{"compound": "Y2C", "space_group": "R-3m", "system": "+3% biaxial strain in the (0001) plane", "method": "r2SCAN", "in-plane ρλ product [10⁻¹⁶ Ω m²]": 21.36, "ρλ along the c-axis [10⁻¹⁶ Ω m²]": 79.33, "energy difference ΔE with respect to the unstrained lattice [meV per atom]": 23.67, "mean in-plane stress (negative in compression) [GPa]": 5.207}
{"compound": "HfRuNiSi2", "space_group": "I-4m2", "method": "r2SCAN", "in-plane ρλ product [10⁻¹⁶ Ω m²]": 16.24, "ρλ along the c-axis [10⁻¹⁶ Ω m²]": 8.964, "Poisson's ratio from the Hill-averaged bulk and shear moduli": 0.288, "aggregate compressional wave velocity VP [km s⁻¹]": 6.049, "isotropic aggregate VS [km s⁻¹]": 3.301, "θD from the mean sound velocity [K]": 452.1}
{"compound": "rock-salt LaSe", "system": "+1% biaxial strain in the (001) plane", "method": "r2SCAN", "in-plane ρλ product [10⁻¹⁶ Ω m²]": 12.26, "ρλ along the c-axis [10⁻¹⁶ Ω m²]": 11.48}
{"compound": "Pt", "system": "+3% biaxial strain in the (001) plane", "method": "PBEsol", "in-plane ρλ product [10⁻¹⁶ Ω m²]": 3.637, "ρλ along the c-axis [10⁻¹⁶ Ω m²]": 3.499, "energy difference ΔE with respect to the unstrained lattice [meV per atom]": 15.67, "mean in-plane stress (negative in compression) [GPa]": 5.137}
{"compound": "NbC", "space_group": "P-6m2", "method": "PBEsol", "in-plane ρλ product [10⁻¹⁶ Ω m²]": 6.527, "ρλ along the c-axis [10⁻¹⁶ Ω m²]": 8.062}
{"compound": "Ti", "space_group": "P6/mmm", "system": "at 4 GPa", "method": "PBEsol", "in-plane ρλ product [10⁻¹⁶ Ω m²]": 12.32, "ρλ along the c-axis [10⁻¹⁶ Ω m²]": 13.50}
{"compound": "alpha-Sc", "system": "-4.5% uniaxial strain along [0001]", "method": "PBE", "in-plane ρλ product [10⁻¹⁶ Ω m²]": 13.50, "ρλ along the c-axis [10⁻¹⁶ Ω m²]": 4.861, "energy difference ΔE with respect to the unstrained lattice [meV per atom]": 15.26, "uniaxial tensile stress (negative in compression) [GPa]": -4.585}
{"compound": "RuAl2", "space_group": "P4/mmm", "method": "r2SCAN", "in-plane ρλ product [10⁻¹⁶ Ω m²]": 9.675, "ρλ along the c-axis [10⁻¹⁶ Ω m²]": 12.93}